compound; symmetry; case; method; remark; result; measured
BaTiO3; C222_1; Ru substituting for Ti (Ru_Ti) (site 1 of 2), 1 in 6; PBEsol+DMFT; -; "maximum PM-phase persistent d-shell moment 1.632 μB; largest instantaneous d-electron local moment 2.026 μB"; -
P4N6O; Pnnm; (010) surface, 3.4 Å film; HISS; -; theoretical band gap 2.70 eV; -
Pd12GaSb3; P4/mmm; -; PBEsol; -; density of states N(E) averaged over approximately EF ± 0.4 eV 0.472 states/eV per atom; -
MgRuNiGa; F-43m; neutral antisite Ni on the Ga sublattice (Ni_Ga), 32-atom cell; OFR2; -; density of states N(E) averaged over approximately EF ± 0.4 eV 0.578 states/eV per atom; -
Mg2La3Pt2AuIn; Amm2; (010) surface, 19.7 Å film; HISS; -; density of states N(E) averaged over approximately EF ± 0.2 eV 0.580 states/eV per atom; -
In7GaSe7S; Pm; neutral vacancy on the In sublattice (V_In) (site 2 of 7), 32-atom cell, from the pure elements; SCAN+rVV10; doubtful: it includes the strain energy of another functional's geometry; formation energy 2.84 eV; -
BiSeBr; -; 2D form; HSE12s; -; "theoretical largest spacing between adjacent energy levels near the Fermi level 2.191 eV; theoretical HOMO-LUMO gap 2.191 eV"; -
MgZrRuRh; P4mm; -; MS-PBEl; -; density of states N(E) averaged over approximately EF ± 0.4 eV 0.457 states/eV per atom; -
KMnCl3; P21/m; -; PBEsol; "not the ground state; without LO-TO splitting"; highest Γ-point phonon frequency 331 cm-1; -
AsNbO4; P-1; -; SevenNet-0+D3(BJ) (machine-learned potential); -; cell volume per atom 13.6 A^3/atom; -
CdBiS2Cl; C2/m; Te substituting for Cl (Te_Cl), 1 in 6; PBEsol+D3(BJ); doubtful; theoretical largest spacing between adjacent energy levels near the Fermi level 0.976 eV; -
In2BP3; I-4m2; -; PBEsol; -; B0 87 GPa; -
double perovskite MgLa2IrO6; -; (010) surface, 5.6 Å film; HISS; -; total magnetic moment per atom 0.10 Bohr magnetons per atom; -
ZrTi2N3; P-3m1; neutral H interstitial (H_i), 48-atom cell; r2SCAN; -; density of states N(E) averaged over approximately EF ± 0.4 eV 0.377 states/eV per atom; -
Ta2Se5; Pmmn; -; HSE06+D3; -; theoretical band gap 1.49 eV; -
TiNbCN; C2/m; -; MACE-MPA-0 (machine-learned potential); -; B0 287 GPa; -
Ti9GeTe17; R3m; -; OFR2; -; density of states N(E) averaged over approximately EF ± 0.4 eV 0.475 states/eV per atom; -
Ag3PTe4; Pmn2_1; (100) surface, 4.3 Å film; HSE06; -; IP 5.04 eV; -
NbCo2; Fd-3m; In substituting for Nb (In_Nb), 1 in 8; PBEsol; -; "cell parameter a 6.660 angstrom; average nearest-neighbor distance at the 16-coordinate dopant site 2.822 angstrom; change in average atomic volume 0.638 %"; -
Pt5Ni4; C2/m; -; PBEsol+DMFT; -; "maximum PM-phase persistent d-shell moment 0.369 μB; largest instantaneous d-electron local moment 1.063 μB; quasiparticle mass enhancement 1/Z 1.627"; -
Mn3Co2; C2/m; (110) surface, 8.8 Å film; r2SCAN; doubtful; density of states N(E) averaged over approximately EF ± 0.2 eV 1.545 states/eV per atom; -
LiZn2GaSe4; I-42m; -; r²SCAN+D4; -; "theoretical largest spacing between adjacent energy levels near the Fermi level 2.237 eV; theoretical HOMO-LUMO gap 2.237 eV"; -
NaSi6; Cmcm; -; HSE03; -; cell volume per atom 19.0 A^3/atom; -
LiNbO3-type ZnTiO3; R3c; V substituting for Ti, 1 in 8; PBEsol; -; "theoretical largest spacing between adjacent energy levels near the Fermi level 2.012 eV; theoretical HOMO-LUMO gap 0.000 eV"; undoped ZnTiO3 (R-3): band gap 3.1 eV